First-principles data

Q: What does RPBE ΔSCF on r²SCAN+rVV10 geometries give for a Ge atom (bonded to 2 Cl, and to 3 Cu of the surface) of intact adsorbed GeCl2 on bare Cu(111) (coverage 1.14 per nm²) (remark: its lab check passed, but had no case like this; a 3p hole stands in for the 3d one; at best metastable, as a reacted form is lower)?
A: The Ge 3d5/2 core-level binding energy (CLBE, Fermi-level reference, aligned to one measured peak) is 29.82 eV.